Calculated properties

the gas-phase dissociation OsOF4 → OsF4 + O by CCSD(T)//ωB97X-D3(BJ) (remark: not checked against measurements; some of this molecule's thresholds have a large triples correction; a ground state's spin is unsure) => bond cleavage energy at 0 K 4.74 eV
β-Si3N4(0001) (NH2: 6.0 nm⁻², NH: 6.0 nm⁻²), band of the wag of NH2 bonded to two Si (mixed with the twist of NH2 bonded to two Si; one mode per cell) at the reacting site after the step N-H* + MoCl5 → N-MoCl4* + HCl, cell area 1.5 nm² by DFT-PBEsol (remark: not checked against measurements; other bonds also changed, which the equation doesn't show; the product may have lower forms) => out-of-plane IR intensity per cell 15 km/mol
alpha-quartz SiO2 (space group P3221), Zr on Si's site next to Zr on Si's site, net spin 1 μB at charge +1 and 0 μB at charge 0 by DFT-r2SCAN (remark: it has rearranged away from the named sites; the pair isn't bound at some charges) => generalised configuration coordinate offset ΔQ between the +1 and 0 charge states 7.99 amu^½ Å, maximum atomic displacement between charge states +1 and 0 0.58 Å
amorphous In-Ga-Zn oxide (In:Ga:Zn = 4:1:1), Zn atom (bonded to 4 O; 2.51 Å from the defect) at interstitial H (charge +1; as a hydroxyl; nearest metals Zn at 2.4 Å, Zn at 2.5 Å, In at 2.6 Å, Ga at 2.6 Å and Ga at 2.8 Å) by DFT-r2SCAN (remark: such values missed their lab check; a learned potential made the glass) => zinc-67 quadrupolar coupling C_Q 10.6 MHz, electric field gradient asymmetry parameter 0.86
V_C close to the interface between nitrided SiO2 and the polar faces of 4H-SiC, 3.8 Å into the 4H-SiC from interface 1, the Si face, (0001), of 4H-SiC against nitrided SiO2, at a site bonded to 4 Si by HISS (remark: one site in one model; a metastable level in HSE06; the same calculation in HSE06 missed its lab check) => (0/-1) charge transition level above the VBM of 4H-SiC 3.11 eV, (-1/-2) charge transition level above the VBM of 4H-SiC 2.85 eV
a free-standing (111) film of 6 cation layers cut from polar orthorhombic (Pca21) HfO2, polar axis c, 1×2 cell, with 2 × (OH⁻ added on the positive face and H⁺ added on the negative face), doped with 2 Al for Hf and 1 O vacancy per 90 Å² cell, dopants in the outermost cation layer at the polarization's negative face by one-shot HSE06 on r²SCAN+rVV10 orbitals and geometries (remark: not checked against measurements; includes a lasting rearrangement of the host) => dopant solution energy with corundum Al2O3 and monoclinic HfO2 as reservoirs 0.458 eV per Al
wurtzite aluminum nitride (space group #186), nearest-neighbor Ge_Al–Li_Al pair, charge 0, spin 1/2, about Cs symmetry, nucleus: N with 4 Al at 1.89 to 1.90 Å, 2.88 Å from the atom with the most spin by r²SCAN on HSE06 geometries => ¹⁴N quadrupole coupling constant e²qQ/h 0.20 MHz, Voronoi spin population of the atom 0.047 electrons
free-standing (001) slab of polar orthorhombic (Pca21) ZrO2 with 6 cation layers, polar along c, 1×2 lateral cell, O²⁻ excess on the positive face and equal deficit on the negative face, each 1 per 53 Å² by PBEsol on r²SCAN+rVV10 geometries (remark: not checked against measurements; it may have no barrier to the lower form; only metastable) => surface energy γ (mean of both faces) 1.7 J/m², total energy relative to the bulk m-phase (P21/c) 536.0 meV per cation, vacuum level offset ΔE_vac (positive polar face minus negative polar face) -0.51 eV
Ta(110) + 9.8 Cl/nm² (adsorbed on the bare surface), reaction Cl(g) → Cl(surface), 0.92 nm² surface cell by r²SCAN+rVV10 (remark: this method missed its lab check) => mean differential reaction energy over the range from zero to this coverage -4.71 eV
defect-free freestanding 1H-WSe2 monolayer with one S atom on it by HSE06-D3(BJ) on r²SCAN+rVV10 geometries (remark: barely checked against measurements; a lower state that displaces an atom of the sheet isn't counted) => energy required to remove the atom from its most stable site to the free-atom state 1.73 eV
PF_ads → F_ads + P_ads on CoSi2(110), Co/Si-terminated by harmonic transition-state theory on rev-vdW-DF2 (remark: this method missed its lab check on barriers) => log10 k_fwd (s⁻¹) at 200 °C 8.7, log10 k_fwd (s⁻¹) at 300 °C 9.4, log10 k_fwd (s⁻¹) at 400 °C 9.8, log10 of the backward rate constant in site⁻¹ s⁻¹ at 300 °C and unit coverages -1.0
Al (aluminum) (space group #225), Ti-H pair (Ti on Al's site and interstitial H), supercell with 108 lattice sites by RPBE on rescaled r²SCAN geometries (remark: not checked against measurements; only an order of magnitude, with no vibrational entropy) => base-10 logarithm of the mass-action constant for pair formation at 100 °C (dilute solution, concentrations per host atom) 4.5, base-10 logarithm of the mass-action constant for pair formation at 400 °C (dilute solution, concentrations per host atom) 2.9
InGaZnO4 (space group R3m) with 1% F substitution on the O sublattice (4.9×10²⁰ cm⁻³), Ga and Zn in separate layers, periodic neutral dopants, site beside 1 Ga and 3 Zn, undoped r2SCAN lattice, site symmetry 3m, no SOC by LAK on r²SCAN geometries (remark: the same calculation in HSE06 missed its lab check; another form is close in energy, and other methods may prefer it) => m*_opt ∥ c (undoped host, rigid bands, same n) 0.361 m_0, optical effective mass perpendicular to the c axis (undoped host, rigid bands, same electron concentration) 0.358 m_0
Ga3AlP4 (space group P-43m), Ta on Ga's site, an ordered alloy by DFT-r2SCAN (remark: this charge state isn't settled) => nearest-neighbour Ta–P distance, charge state -1 2.42 Å, Ta off-site displacement, q = -1 0.01 Å
RuCp2 adsorbed on GaN(10-10), with one OH on each top Ga and one H on each top N, 1.01 intact molecules per nm² by RPBE-D3//r²SCAN+rVV10 (remark: not checked against measurements) => adsorption energy, negative when adsorption is favourable -0.56 eV
Ti5Si3 (pentatitanium trisilicide) (space group #193), dissolved Zr, rich limits from the elemental reference phases or the onset of spontaneous vacancy formation, neglecting secondary compound phases by PBEsol on r²SCAN geometries (remark: the same calculation in r2SCAN missed its lab check; this route is in doubt) => equilibrium activation energy for diffusion by the Ti vacancy mechanism, relative to its most stable site (Ti-rich limit) 5.88 eV, Q (V_Ti mechanism, equilibrium, Si-rich, from the most stable site) 4.54 eV
4H-silicon carbide, nearest-neighbor Be_Si–Mg_Si pair, 4H polytype, charge 0, spin 1, on the hexagonal site of Si and the hexagonal site of Si, about C1 symmetry, nucleus: C with 3 Si at 1.85 to 1.87 Å and 1 Mg at 2.13 Å, with the most spin, mean of 2 alike by r²SCAN on HSE06 geometries (remark: may be spin-contaminated) => Voronoi spin population of the atom 0.435 electrons
a-In-Ga-O (cation ratio In:Ga = 1:1), Ga atom (with a share of the trapped electrons; neighbours O at 1.90, 1.92 and 1.94 Å; nearest metal In at 2.65 Å; 1.74 Å from the defect) at an O vacancy with one H 3.2 Å away (charge -1; as H on metal; the missing O was bonded to 1 In and 2 Ga; the metals nearest to the vacant site are In at 1.7 Å, Ga at 1.7 Å, Ga at 2.2 Å, Ga at 2.6 Å and Ga at 3.5 Å) by DFT-r2SCAN (remark: a learned potential made the glass; metals trap two of the electrons, and in HSE06 such forms are almost never as stable as charge +1; includes a lasting rearrangement of the glass) => gain ΔNs in sphere-integrated s-state occupation, referenced to the same atom in the defect-free system 0.10
amorphous mixed oxide of indium, gallium and zinc in the atomic proportions 3:2:1, In atom (bonded to 5 O and 1 H; to 6 O without the defect; 2.22 Å from the defect) at an O vacancy holding one H (charge +1; as H on metal; the missing O was bonded to 3 In and 1 Ga; nearest metals In at 2.1 Å, In at 2.3 Å, In at 2.3 Å, Ga at 2.4 Å and Ga at 3.7 Å) by DFT-r2SCAN (remark: such values missed their lab check, which had only other elements; a learned potential made the glass) => quadrupole coupling constant C_Q of ¹¹⁵In 217 MHz, electric field gradient asymmetry parameter 0.31
Cu6Sn5 (space group C2/c), η′-phase structure, axes b < c < a, β = 98°, in shear on (110) along [1-10], other stresses relaxed by DFT-r2SCAN => shear force per unit deformed area at 19.2% shear strain 5.46 GPa, shear force per unit deformed area at 21% shear strain 5.16 GPa
amorphous In-Ga-Zn oxide (In:Ga:Zn = 2:3:1), O atom (bonded to 1 In, 1 Ga and 1 Zn; 2.63 Å from the defect) at an O vacancy with one H 2.6 Å away (charge -1; as H on metal; the missing O was bonded to 3 In; the metals nearest to the vacant site are In at 1.5 Å, In at 2.0 Å, In at 2.3 Å, Ga at 3.1 Å and Zn at 3.2 Å) by HSE06 on r²SCAN geometries (remark: such values missed their lab check; a learned potential made the glass; metals trap two of the electrons, and in HSE06 such forms are almost never as stable as charge +1) => electric quadrupole coupling constant C_Q of the O-17 nucleus 5.81 MHz
InGaZnO4 (space group R3m) with 4% Hf substitution on the In sublattice (4.9×10²⁰ cm⁻³), Ga and Zn each in their own layers, supercell of neutral dopants, lattice constants from undoped r2SCAN, 3m dopant site, SOC not included by DFT-r2SCAN (remark: not checked against measurements) => computed band gap Eg of the undoped host 1.749 eV
alpha-aluminum oxide (space group #167), Os_Al defect, charge 0, spin 1/2, about C3 symmetry, nucleus: Al with 6 O at 1.85 to 1.99 Å, 3.55 Å from the atom with the most spin, mean of 3 alike by r²SCAN on HSE06 geometries (remark: the isotropic part lacks core polarization) => isotropic component of the aluminum-27 hyperfine interaction 4.01 MHz, ²⁷Al anisotropic hyperfine constant b (A∥ = a + 2b) 0.74 MHz
cuprite copper(I) oxide, nearest-neighbor Cl_O–Mg_Cu pair, ground-state configuration in each charge state by DFT-HSE06 (remark: the supercell may bias an open shell's anisotropy; not checked against measurements) => lowest principal value of the elastic dipole tensor for q = -1, EF = E_VBM (positive = expansive) -6.8 eV, intermediate principal double-force moment of the defect (elastic dipole, positive = expansive), charge -1, Fermi level at the top of the valence band -2.1 eV, largest elastic dipole eigenvalue at charge -1, Fermi energy at the valence-band maximum (positive if the lattice expands) 1.8 eV